DFT results

ScPtAl (101) in Pnma (ScPt-terminated, with Sc beneath) was studied in DFT-r2SCAN, where its displacement of surface scandium atoms away from the middle of the slab equals -0.14 Å and its displacement of surface platinum atoms away from the middle of the slab equals -0.21 Å.

Within DFT-r2SCAN, HfTi2Pd4Sb4 (101) in I-42m (terminated by a half layer of Sb, with Pd beneath) is found to have a displacement of surface antimony atoms away from the middle of the slab of -0.21 Å.

Within DFT-r2SCAN, Y2Ir3Si5 (021) in Ibam (Y2Ir3Si5-terminated, with Y2Ir3Si5 beneath) is found to have a displacement of surface yttrium atoms away from the middle of the slab of -0.11 Å.

Within DFT-r2SCAN, the (0001) surface of Mg2MnTi3S8 in R-3m (ending in half a plane of Mn over Mg) is found to have a displacement of surface manganese atoms away from the middle of the slab of -0.78 Å.

Within DFT-r2SCAN, CaGaGe (10-10) in P6_3/mmc (terminated by 0.5 Ca (out of 2 Ca), with Ga (out of GaGe), Ge (out of GaGe), 1.5 Ca (out of 2 Ca) and GaGe beneath) is found to have a displacement of surface calcium atoms away from the middle of the slab of -0.13 Å.

CaAgBi (10-10) in P6_3mc (terminated by a half layer of Ca, with AgBi beneath) was studied in r2SCAN+rVV10, where its displacement of surface calcium atoms away from the middle of the slab equals -0.52 Å.

Ba3Si2B6O16 (121) in P-1 (O-terminated, with O and SiB2O5 beneath) was studied in DFT-r2SCAN, where its displacement of surface oxygen atoms away from the middle of the slab equals -0.14 Å.

Within DFT-r2SCAN, the (110) surface of CaB3O5(OH) in Pna21 (ending in H over O and H) is found to have a displacement of surface hydrogen atoms away from the middle of the slab of 0.00 Å.